Computed values

We ran rev-vdW-DF2 on the band of the symmetric As-H stretch of AsH2 bonded to Ge (one mode per cell) at the reacting site after the step AsH3(g) → AsH2* + H* (at the two atoms of one dimer (bare Ge and bare Ge)) on (2×1) Si(001) with H termination everywhere else (2.4 nm² surface cell) (remark: the product may have lower forms) and found that its ⟨d⟩ of the stretching bonds is 1.538 Å.
We ran PBEsol on the band of the symmetric Si-O stretch of O bonded to C and Si (mixed with the skeletal bend at Si bonded to C and three O; the higher in wavenumber of 2 such; one mode per cell) at the reacting site after the step O-H* + SiPh(OMe)3 → O-SiPh(OMe)2* + MeOH on α-cristobalite SiO$_2$(101) with a single-silanol density of 4.9 nm⁻² (1.6 nm² surface cell) (remark: the product may have lower forms) and found that its ⟨d⟩ of the stretching bonds is 1.656 Å.